Computed values

Within rSCAN, VNb2CN2 in #5 (lattice parameters set to TaNb2CN2 values) is found to have a density of states within about 0.2 eV of the Fermi energy of 0.562 states/eV per atom.